Si-doped monoclinic ZrO2 (P21/c) with 6.25% of cation sites substituted, coherent with the (111) plane of the polar phase at +1% biaxial strain, in its own most stable orientation, one SQS supercell (Zr30Si2O64); r2SCAN+rVV10 (remark: the monoclinic phase is strongly distorted); average Bader charge of Si: 3.29 e; average Bader charge of Zr: 2.69 e; average Bader charge of O: -1.37 e
Si:HfO2 in the non-polar Pbcn phase, 6.25% Si on cation sites, coherent with the (111) plane of the polar phase at +1% biaxial strain, in its own most stable orientation, one SQS supercell (Hf30Si2O64); r2SCAN+rVV10; average Bader charge of Si: 3.31 e; average Bader charge of Hf: 2.73 e; average Bader charge of O: -1.39 e